Computed values

Compound  Space group  Case  Theory  Remark  Result
AuAsTe4  C2/m, no. 12  pressure: 4.5 GPa  HSE06 hybrid DFT  -  calculated energy band gap 0.0 eV
Ga7NAs6  I-4m2, no. 119  -  DFT (PBEsol)  -  lowest zone-center optical phonon frequency (negative if imaginary) 46.55 cm-1
MgZrN2  R-3m, no. 166  pressure: 5 GPa  r2SCAN meta-GGA  -  lowest zone-center optical phonon frequency (negative if imaginary) 178.2 cm-1; direction-averaged lattice contribution to the thermal conductivity at 300 K 20.84 W/m·K; phonon thermal conductivity κph in the plane normal to c at 300 K 23.70 W/m·K; c-axis κ_lat at 300 K 15.10 W/m·K; directionally averaged lattice thermal conductivity at 300 K without isotope scattering 21.78 W/m·K
LuVO4  P2/c, no. 13  -  DFT (PBEsol)  -  lowest zone-center optical phonon frequency (negative if imaginary) 89.10 cm-1; one-third of the trace of the high-frequency dielectric tensor 6.159; n∞ (orientational average) 2.482
La4Mg3Ga  R-3m  -1.5% uniaxial strain along [1-100]  r2SCAN meta-GGA  without LO-TO splitting  maximum zone-center phonon frequency (no LO-TO splitting) 211 cm-1
HfCoNiSi2  I-4m2, no. 119  -  HSE06 hybrid DFT  -  transverse acoustic velocity vT in polycrystalline form 3.416 km s⁻¹; Debye temperature from elastic wave velocities 474.6 K
RbCdYBr5Cl  P1, no. 1  -  PET-MAD-S 1.6 (machine-learned potential)  -  Hill-averaged shear modulus GH 4.95 GPa; Hill-averaged Young's modulus 13.09 GPa; largest normal-mode wavenumber at the simulation cell's Brillouin-zone center 246.5 cm-1; mixing enthalpy with respect to P312 RbCdYBr6 and P312 RbCdYCl6 -1.631 meV per atom; Poisson's ratio (Hill) 0.323; polycrystalline longitudinal sound velocity 2.300 km s⁻¹
CaCuPtSi2  I-4m2, no. 119  (001) in-plane biaxial strain of -1.2%  HSEsol  without LO-TO splitting  maximum zone-center phonon frequency (no LO-TO splitting) 416 cm-1
Fr6H2BrCl3  Cm  -1.5% biaxial strain in the (100) plane  r2SCAN meta-GGA  -  strain energy 0.870 meV per atom; average in-plane stress (tensile positive) -0.210 GPa
Pb3CdSSe3  Cm, no. 8  -  r2SCAN meta-GGA  without LO-TO splitting  maximum zone-center phonon frequency (no LO-TO splitting) 197 cm-1
NaIn3  I4/mmm, no. 139  -  r2SCAN meta-GGA  without LO-TO splitting  maximum zone-center phonon frequency (no LO-TO splitting) 171 cm-1
Rb3At2IBr3Cl3  Cm, no. 8  -  DFT (PBEsol)  -  Hill-averaged shear modulus GH 3.65 GPa; Hill-averaged Young's modulus 9.80 GPa; Poisson's ratio (Hill) 0.342; polycrystalline longitudinal sound velocity 1.844 km s⁻¹; transverse acoustic velocity vT in polycrystalline form 0.904 km s⁻¹